First-principles data

With r2SCANh, we obtain for AsIn₄P₃ (P4̄3m) (remark: doubtful: it includes the strain energy of another functional's geometry) a ΔE_mix vs. F4̄3m InP and F4̄3m InAs of 4.126 meV/atom.